Simulation summary

With DFT (LDA), we obtain for a (0 1 0) slab of AuKCl2 (C2/m) (14.8 Å slab) (remark: doubtful: it includes the strain energy of another functional's geometry) a surface energy of 0.2 J/m².